DFT results

At the ωB97M-V//r2SCAN+rVV10 level, the reaction Zr(Me2amd)3* + F* → Zr vacancy + ZrF(Me2amd)3(g) (Me2amd = N,N'-dimethylacetamidinate) at a top Zr atom (originally bonded to 6 F) on (-111) surface of β-ZrF4 (1.80 nm² surface cell) (remark: not checked against measurements) shows an E_des(etch product) of 3.18 eV.